First-principles data

Task: estimate the RPBE-D3//r2SCAN+rVV10 result for Sn(NMe2)4 adsorbed on hydroxylated monoclinic HfO2(-111), with 2.3 terminal OH, 2.3 bridging OH and 2.3 H2O per nm² (molecular adsorbate, areal density 0.76 nm⁻²) (remark: not checked against measurements; at best metastable, as a reacted form is lower in r2SCAN+rVV10; a bond of the surface opens).
Answer: E_slab+ads − E_slab − E_ads,free -1.08 eV

Q: What does PBEsol give for polar o-Hf0.5Zr0.5O2 with 6.25% of the cations replaced by Sn (biaxially strained (0%) (111) film, one Hf15Zr15Sn2O64 special quasi-random supercell, monodomain state, direction 1 the long axis and direction 3 the polar axis, with P measured from fluorite) (remark: not checked against measurements)?
A: The 33 component of the piezoelectric stress tensor e is -1.71 C m⁻², the 31 component of the piezoelectric stress tensor e is -2.05 C m⁻², the 32 component of the piezoelectric stress tensor e is -1.73 C m⁻², the 15 component of the piezoelectric stress tensor e is -0.32 C m⁻² and the 24 component of the piezoelectric stress tensor e is 0.63 C m⁻².

Q: What does r2SCAN+rVV10 give for iPrOH adsorbed on bare cubic TaN(100), distorted (molecular adsorbate, areal density 0.65 nm⁻²) (remark: the thin slab distorts; the surface is metastable, as it has a lower form)?
A: The adsorption-induced deformation energy of the surface is 0.09 eV, the adsorbate contribution to the deformation energy is 0.09 eV, the E_int between the deformed adsorbate and surface is -1.54 eV and the nonlocal dispersion component of E_ads is -0.36 eV.

Q: What does r2SCAN+rVV10 give for a single Mo adatom on the W(110) surface alloy with 25 at.% Sn in the outermost layer (remark: the added element's arrangement is assumed)?
A: The energy change for site exchange with a surface atom is -1.927 eV.

Q: What does ωB97M-V//ωB97X-D3(BJ) give for the gas-phase dissociation CH2NH2⁺ → CH2=NH + H⁺ (parent molecule: aminomethyl radical) (remark: not checked against measurements)?
A: The reaction energy for dissociation at 0 K is 8.83 eV.

Q: What does HSE06 give for F added to a threefold-coordinated C atom (bonded to three Si) near the interface of SiO2 with the polar surfaces of 4H-SiC (1.0 Å from the SiO2/4H-SiC(000-1) C-face interface (interface 2), on the 4H-SiC side) (remark: one site in one model; shallow levels aren't counted; a lower structure may be missing)?
A: The q (stable for all EF in the 4H-SiC gap) is 0.00 e.

Task: estimate the ωB97X-D3(BJ) result for gaseous MoHCl4⁺ (triplet, rearranged, cation of: tetrachlorohydridomolybdenum).
Answer: energy of zero-point vibrations 0.362 eV, lowest vibrational frequency in the harmonic approximation 50 1/cm and maximum harmonic vibrational wavenumber 2873 1/cm

Q: What does DD-r2SCAN give for rhodium in an interstitial position in beta-Si3N4 (P63/m) (spin magnetic moments of 2 and 1 μB in charge states +1 and 0, respectively) (remark: from an extrapolated curve; such barriers missed their lab check, and real ones can be far lower)?
A: The classical thermal barrier for hole capture from the 1D configuration-coordinate model, starting charge state 0 is 1.69 eV.

Task: estimate the harmonic transition-state theory on r2SCAN+rVV10//rev-vdW-DF2 result for the reaction SiClCH3* → SiCH3* + Cl* on Si-terminated ZrSi2(021) (axes c < a < b) (remark: the same calculation in rev-vdW-DF2 missed its lab check on barriers).
Answer: log10 of the rate constant of the forward reaction in s⁻¹ at 200 °C 8.2, log10 of the rate constant of the forward reaction in s⁻¹ at 300 °C 9.0, log10 of the rate constant of the forward reaction in s⁻¹ at 400 °C 9.6 and log10 of the backward rate constant in site⁻¹ s⁻¹ at 300 °C and unit coverages 2.1

Q: What does r2SCAN-D4//ωB97X-D3(BJ) give for the gas-phase dissociation ZnEt2(AsH3) → ZnEt(AsH3) + C2H5 (remark: not checked against measurements)?
A: The energy required to break the bond at T = 0 K is 2.56 eV.

Task: estimate the PBEsol ΔSCF on r2SCAN+rVV10 geometries result for a C atom (in a molecule with no bond to the surface; bonded to 2 H, O and C) of intact adsorbed EtOH on silylated SiO2 (α-cristobalite, (101) face) with 2.4 –OSi(CH₃)₃ and 2.4 residual OH per nm² (coverage = 0.61/nm2) (remark: its lab check passed, but had no case like this; one of several forms of this termination).
Answer: C 1s binding energy (referenced to the vacuum level of the adsorbate-free surface, calibrated to one measured line) 291.19 eV

Q: What does ωB97M-V//ωB97X-D3(BJ) give for gaseous BMe2(OCH2CF3) (name: dimethyl(2,2,2-trifluoroethoxy)borane)?
A: The C 2p character of the orbital vacated on vertical ionization is 51 %, the O 2p character of the orbital vacated on vertical ionization is 22 %, the B 2p character of the orbital vacated on vertical ionization is 10 %, the H 1s character of the orbital vacated on vertical ionization is 8 % and the root-mean-square radius of the orbital emptied on vertical ionisation is 1.8 angstrom.